Simulation summary

Crystal & System & Functional & Remark & ¹¹⁵In nuclear quadrupole coupling constant (C_Q) [MHz] \\
\hline
amorphous InGaZnO4 of low density (4.75 g/cm³) & In atom (bonded to 5 O; 2.74 Å from the defect) at interstitial H (charge -1; as a hydroxyl; nearest metals In at 2.7 Å, In at 2.8 Å, In at 2.8 Å, Ga at 2.8 Å and Ga at 2.9 Å) & LAK on r²SCAN geometries & such values missed their lab check, which had only other elements; a learned potential made the glass; it may ionize in a larger cell; metals trap two of the electrons, and in HSE06 such forms are almost never as stable as charge +1; includes a lasting rearrangement of the glass & -382 \\